Simulation summary

Formula & Case & Functional & Remark & Result \\
\hline
gas-phase ligand exchange via proton transfer Ta(CH$_{3}$)$_{3}$Cl$_{2}$ + CH$_{3}$C(O)OH → Ta(CH$_{3}$C(O)O)(CH$_{3}$)$_{2}$Cl$_{2}$ + CH$_{4}$ & - & ωB97M-V//ωB97X-D3(BJ) & - & Eckart tunneling coefficient of the highest-lying transition state at 100 °C 0.86; Eckart tunneling coefficient of the highest-lying transition state at 200 °C 0.86; Eckart tunneling coefficient of the highest-lying transition state at 300 °C 0.87; Eckart tunneling coefficient of the highest-lying transition state at 400 °C 0.88 \\
bare Ir(111) surface & ordered monolayer of the phosphonic acid C7H9O3P (R-PO(OH)2 → RPO3H* + ½ H2, R = benzyl), 5.24 × 10¹⁴ molecules/cm², 2 per cell & BEEF-vdW on rev-vdW-DF2 geometries & this kind of calculation missed its lab check; such changes were mostly too negative & work function shift ΔΦ on coating -2.14 eV \\
polar orthorhombic (Pca21) ZrO2 with Y on 12.5% of the cation sites and compensating vacancies on 3.12% of the O sites & (001) film at -2% biaxial strain, one quasi-random Zr28Y4O62 cell & DFT-r2SCAN & not checked against measurements; a more distorted form of the stress-free polar phase is lower & cell length a 5.192 Å; lattice parameter b 5.010 Å; unit-cell dimension along the c axis 5.236 Å \\
monoclinic hafnia & Sr$_{\mathrm{Hf}}$-Cu$_{\mathrm{i}}$ complex, lowest-energy configuration for each charge state & DFT-HSE06 & the supercell may bias an open shell's anisotropy; not checked against measurements & defect level E(0/-1) − E$_{v}$, hydrostatic strain with ΔV/V₀ = -1.5% 2.880 eV; defect level E(0/-1) − E$_{v}$, hydrostatic strain with ΔV/V₀ = +1.5% 2.986 eV; (0/-1) charge transition level above the VBM at -2% biaxial strain in the (001) plane 2.992 eV; (0/-1) charge transition level above the VBM at +2% biaxial strain in the (001) plane 2.894 eV; Fermi level above E$_{V}$ at which the stable charge state changes between 0 and -1, at -1% strain under uniaxial stress along [100] 2.891 eV; Fermi level above E$_{V}$ at which the stable charge state changes between 0 and -1, at +1% strain under uniaxial stress along [100] 2.979 eV \\